Q: What does PBE+U give for CsK2Ni2F9 in #194?
A: The cell volume per atom is 16.7 Å^3/atom.

Q: What does GFN1-xTB (tight binding) give for Sn5Ge3Si4 in P3m1 (-3% uniaxial strain along [1-100])?
A: The cell volume per atom is 26.8 Å^3/atom.